At the RPBE on r²SCAN geometries level, zinc replacing silicon (Zn_Si) in NiSi₂ in Fm-3m, cubic (chemical potentials bounded by the elemental phases or spontaneous vacancy formation, competing compounds not considered) (remark: not checked against measurements) shows a dissolution energy of Zn from bulk Zn (Ni-rich) of -0.75 eV and a dissolution energy of Zn from bulk Zn (Si-rich) of -0.28 eV.
At the optB86b-vdW on r²SCAN geometries level, an antimony interstitial (Sbᵢ) in Ta₂C in P-3m1, trigonal (remark: not checked against measurements; it pushes an atom of C off its site) shows an E_sol(Sb) vs. bulk Sb of 8.10 eV.
At the r²SCAN level, germanium replacing carbon (Ge_C) in ZrC in Fm-3m, cubic (remark: not checked against measurements) shows a solution energy of Ge relative to bulk Ge and diamond of 2.81 eV.
According to RPBE on rescaled r²SCAN geometries, C trapped at a vacancy of N in V2N in P-31m (the lowest of the inequivalent N sites, C next to 6 V, including the vacancy's formation, C taken from CH4 with release of H2, removed N referred to the pure element) (remark: not checked against measurements) has an energy of solution ΔE_sol (ZPE not included) of 2.27 eV and an impurity solution energy after r2SCAN zero-point correction of 1.75 eV.
At the RPBE on r²SCAN geometries level, vanadium replacing titanium in TiC in Fm-3m, cubic (remark: not checked against measurements) shows a solution energy of V relative to bulk V and bulk Ti of 0.67 eV.
According to r²SCAN+rVV10 on rescaled r²SCAN geometries, interstitial Cl in NbB2 in P6/mmm (most stable site, Cl taken from Cl2 gas) (remark: not checked against measurements; the real crystal is probably full of vacancies, unlike this ideal one; the small cell strains the interstitial, raising its energy) has an energy of solution ΔE_sol (ZPE not included) of 11.13 eV and an impurity solution energy after r2SCAN zero-point correction of 11.20 eV.
At the r²SCAN+rVV10 on r²SCAN geometries level, an interstitial nickel impurity in amorphous hydrogenated carbon (a-C:H, 36% H) (charge 0 e, most stable site in each amorphous cell, cell-averaged) (remark: not checked against measurements; the glass is a bond-switching model) shows a solution energy with bulk nickel as the reference state of 0.95 eV and an E_sol (ref. free Ni atom) of -3.90 eV.
According to optB86b-vdW on r²SCAN geometries, antimony replacing titanium (Sb_Ti) in TiSi₂ in Cmcm, orthorhombic (chemical potentials bounded by the elemental phases or spontaneous vacancy formation, competing compounds not considered) (remark: not checked against measurements) has a dissolution energy of Sb from bulk Sb (Ti-rich) of 6.16 eV and a dissolution energy of Sb from bulk Sb (Si-rich) of 4.46 eV.
At the rev-vdW-DF2 on r²SCAN+rVV10 geometries level, one triplet O2 molecule in amorphous Ta2O5 (at one cell's lowest site, centred 2.5 Å from the nearest atom of the undisturbed glass, closest contact O to O 2.65 Å) (remark: not checked against measurements; a learned potential made the glass; the search can miss sites where the gas takes an electron or reacts) shows an incorporation energy relative to the isolated gas species (negative if bound) of -0.02 eV.
At the HSE06 on r²SCAN geometries level, antimony interstitial in amorphous AlN (net charge +2, Fermi energy at midgap, cell average over ground-state sites) (remark: not checked against measurements; a learned potential made the glass; the glass settled further in some cells) shows an E_sol (ref. free Sb atom) of 0.56 eV.
At the PBEsol on r²SCAN geometries level, indium replacing tantalum (In_Ta) in TaN in P-62m, hexagonal (lowest-energy inequivalent site, rich limits bounded by the elemental phases or spontaneous vacancy formation, competing compounds not considered) (remark: not checked against measurements; may not be converged with the cell's size) shows a dissolution energy of In from bulk In (Ta-rich) of 3.95 eV and a dissolution energy of In from bulk In (N-rich) of 1.26 eV.
At the PBEsol on r²SCAN geometries level, interstitial Fe in a-SiN:H with 20 at.% H (net charge +1, Fermi energy at midgap, cell average over ground-state sites) (remark: not checked against measurements; the glass is a bond-switching model; the glass settled further in some cells) shows a solution energy with bulk iron as the reference state of 2.54 eV and an E_sol (ref. free Fe atom) of -3.12 eV.
At the r²SCAN+rVV10 on rescaled r²SCAN geometries level, Cl trapped at a vacancy of Ti in Ti2AlC in P63/mmc (Cl next to 3 Ti, one Al atom moved from its own site to a site of Ti, including the vacancy's formation, Cl taken from Cl2 gas, removed Ti referred to the pure element) (remark: not checked against measurements) shows an energy of solution ΔE_sol (ZPE not included) of 1.48 eV and an impurity solution energy after r2SCAN zero-point correction of 1.50 eV.
At the optB86b-vdW on r²SCAN geometries level, yttrium replacing molybdenum (Y_Mo) in Mo₃Al in Pm-3n, cubic (remark: not checked against measurements) shows a solution energy of Y relative to bulk Y and bulk Mo of 1.89 eV.
At the optB86b-vdW on r²SCAN geometries level, rhodium replacing niobium (Rh_Nb) in NbN in P-6m2, hexagonal (chemical potentials bounded by the elemental phases or spontaneous vacancy formation, competing compounds not considered) (remark: not checked against measurements) shows a dissolution energy of Rh from bulk Rh (Nb-rich) of 3.72 eV and a dissolution energy of Rh from bulk Rh (N-rich) of 1.05 eV.
According to PBEsol on r²SCAN geometries, niobium replacing titanium (Nb_Ti) in TiN in Fm-3m, cubic (remark: not checked against measurements) has a solution energy of Nb relative to bulk Nb and bulk Ti of 1.52 eV.
According to DD-PBE0 on r²SCAN geometries, an extra Mo atom in amorphous Ga2O3 (charge +5, Fermi level at mid-gap, mean over cells' lowest sites) (remark: not checked against measurements; a learned potential made the glass; charge or spin leaves the guest in some cells; an electronic state is unsure; this method may prefer other sites) has an E_sol (ref. free Mo atom) of -8.90 eV.
At the r²SCAN level, yttrium interstitial in amorphous Ta₅₀N₃₂O₁₈ (initially placed in the largest voids and relaxed, averaged over sites) (remark: not checked against measurements; a learned potential made the glass) shows a solution energy with bulk yttrium as the reference state of -2.45 eV.
According to PBEsol on r²SCAN geometries, a chromium interstitial (Crᵢ) in TiB₂ in P6/mmm, hexagonal (remark: not checked against measurements; may not be converged with the cell's size) has an E_sol(Cr) vs. bulk Cr of 9.26 eV.
At the PBEsol on r²SCAN geometries level, silver interstitial in amorphous InGaZnO₄ (net charge +1, Fermi energy at midgap, cell average over ground-state sites) (remark: not checked against measurements; a learned potential made the glass) shows a solution energy with bulk silver as the reference state of 0.16 eV and an E_sol (ref. free Ag atom) of -2.93 eV.
At the r²SCAN level, antimony replacing titanium (Sb_Ti) in TiSi in Pnma, orthorhombic (remark: not checked against measurements) shows a solution energy of Sb relative to bulk Sb and bulk Ti of 5.39 eV.
At the PBEsol on r²SCAN geometries level, an isolated Rh atom dissolved in a-SiO₂ (OH:Si = 1:6) (net charge -1, Fermi energy at midgap, cell average over ground-state sites) (remark: not checked against measurements; the glass is a bond-switching model; the glass settled further in some cells) shows a solution energy with bulk rhodium as the reference state of 4.66 eV and an E_sol (ref. free Rh atom) of -2.01 eV.
According to r²SCAN, calcium replacing aluminum (Ca_Al) in ScAl in Pm-3m, cubic (chemical potentials bounded by the elemental phases or spontaneous vacancy formation, competing compounds not considered) (remark: not checked against measurements) has a dissolution energy of Ca from bulk Ca (Sc-rich) of 1.21 eV and a dissolution energy of Ca from bulk Ca (Al-rich) of 2.19 eV.
According to RPBE on r²SCAN geometries, Cr on Pt's site in PtAl2 in Fm-3m (rich limits set by the pure elements or spontaneous vacancies, ignoring other compounds) (remark: not checked against measurements) has a dissolution energy of Cr from bulk Cr (Pt-rich) of 3.96 eV and a dissolution energy of Cr from bulk Cr (Al-rich) of 1.32 eV.
At the PBEsol on r²SCAN geometries level, zirconium replacing aluminum (Zr_Al) in RhAl in Pm-3m, cubic (remark: not checked against measurements) shows a solution energy of Zr relative to bulk Zr and bulk Al of 0.98 eV.
According to r²SCAN, platinum replacing nitrogen (Pt_N) in TiTaN₂ in I4₁/amd, tetragonal (alloy with ordered site occupancies) (remark: not checked against measurements) has a dissolution energy of Pt with bulk Pt and N₂ as reference states of 5.96 eV.
At the rev-vdW-DF2 on r²SCAN+rVV10 geometries level, one triplet O2 molecule in GeSe₂ (amorphous) (lowest-energy interstitial site of one cell, centre 3.61 Å from the nearest pristine host atom, shortest contact with the host O···Se 3.49 Å) (remark: not checked against measurements; a learned potential made the glass; the search can miss sites where the gas takes an electron or reacts) shows an incorporation energy relative to the isolated gas species (negative if bound) of -0.25 eV.
According to r²SCAN, zinc interstitial in amorphous W₃₉Si₂₃N₃₈ (initially placed in the largest voids and relaxed, averaged over sites) (remark: not checked against measurements; a learned potential made the glass; an estimate, as the glass settled further at some sites; the glass settled further at some sites) has a solution energy with bulk zinc as the reference state of 0.18 eV.
According to RPBE on rescaled r²SCAN geometries, the V_Si–S complex in VSi₂ in P6₂22, hexagonal (S neighboring 5 V and 7 Si, vacancy creation included, reference states: S₂(g) for added S, elemental silicon for removed Si) (remark: not checked against measurements) has an energy of solution ΔE_sol (ZPE not included) of 0.51 eV and an impurity solution energy after r2SCAN zero-point correction of 0.54 eV.
According to HSE06 on r²SCAN geometries, an extra W atom in amorphous Zr2Al2O7 (charge 0, mean over cells' lowest sites) (remark: not checked against measurements; a learned potential made the glass; an electronic state is unsure) has an E_sol (ref. free W atom) of -2.88 eV.
At the optB86b-vdW on r²SCAN geometries level, Y on Ru's site in Ru2Al3 in I4/mmm (remark: not checked against measurements) shows a solution energy of Y relative to bulk Y and bulk Ru of 2.46 eV.
At the optB86b-vdW on r²SCAN geometries level, bismuth replacing silicon (Bi_Si) in WSi₂ in I4/mmm, tetragonal (chemical potentials bounded by the elemental phases or spontaneous vacancy formation, competing compounds not considered) (remark: not checked against measurements; may not be converged with the cell's size) shows a dissolution energy of Bi from bulk Bi (W-rich) of 3.88 eV and a dissolution energy of Bi from bulk Bi (Si-rich) of 4.34 eV.